DFT results

formula & symmetry & system & theory & remark & result \\
\hline
Mo1 Nb3 Ni1 Ti1 & I4/mmm, tetragonal & - & PET-OMat-S (machine-learned potential) & - & maximum phonon frequency at Γ (simulation cell) 254.4 1/cm \\
Y2ScN3 & Cmc21 & - & MACE-MPA-0 (machine-learned potential) & doubtful & Hill shear modulus 53.24 GPa; isotropic Young's modulus in the Voigt–Reuss–Hill (VRH) scheme 139.3 GPa; Poisson's ratio from the Hill-averaged bulk and shear moduli 0.309 \\
Ca2 Fe1 P2 Ru3 Si2 & C2, monoclinic & - & r2SCAN & - & D(E) averaged from about 0.4 eV below to about 0.4 eV above E_F 0.486 states/eV per atom; enthalpy of mixing ΔH_mix from the I4mm end members CaFe2SiP and CaRu2SiP 15.08 meV atom⁻¹ \\
Hf4 Ru5 Sn1 & P4/mmm, tetragonal & - & MACE-MPA-0 (machine-learned potential) & - & mean atomic volume 17.0 Å³ per atom \\
Cs1 La1 Te2(11-20) & R3m, rhombohedral & 9.3 Å slab & SG4 & doubtful: it includes the strain energy of another functional's geometry & surface energy γ 0.38 J/m^2 \\
Ba1 Cu1 Ga2 & Cmcm, orthorhombic & - & r2SCAN & - & mean atomic volume 22.8 Å³ per atom \\
Bi1 K1 Sr1(10-10) & P6_3/mmc, hexagonal & 5.1 Å slab & HSE06 & doubtful & work function 3.37 eV \\
C2 N3 Nb2 Ti3 & I4/mmm, tetragonal & O at the N position (next to 2 Nb and 4 Ti), substituted fraction x = 1/15 & r2SCAN+D3(BJ)-ATM & - & ΔE_sub -1.81 eV \\
Co1 Ni5 & P-6m2, hexagonal & - & PET-OMat-S (machine-learned potential) & - & ΔH_f 0.01 eV atom⁻¹ \\
Pd2 Sn1 Ti1(100) & I4/mmm, tetragonal & 6.4 Å slab & rev-vdW-DF2 & - & work function 4.39 eV \\
I1 Li1 Ni2 O6 & R3, rhombohedral & - & SCAN+rVV10 & - & largest atomic spin magnetic moment 1.650 μB \\
Sc3Rh2 & - & (0001) film, about 11 Å thick, with Hf for the outermost Sc & r2SCAN & - & D(E) averaged from about 0.2 eV below to about 0.2 eV above E_F 0.721 states/eV per atom \\
Cs4 Hg1 P2 & R-3m, rhombohedral & - & SevenNet-l3i5 (machine-learned potential) & - & K_0 9 GPa \\
ordered PtSe0.75S0.25 & P-1, triclinic & - & HSE06 & - & mean atomic volume 18.9 Å³ per atom \\
Bi1 Mg5 Rh6 & - & thin (010)-oriented layer, ~13 Å thick ({110} of the parent cubic lattice) & PBEsol & - & work function 4.32 eV \\
Cr1 Nb1 Ru1 Ta1 & - & thin (110)-oriented layer, approximately 11 Å thick, with Ti on the outermost Cr sites & HSE06 & - & D(E) averaged from about 0.2 eV below to about 0.2 eV above E_F 0.532 states/eV per atom \\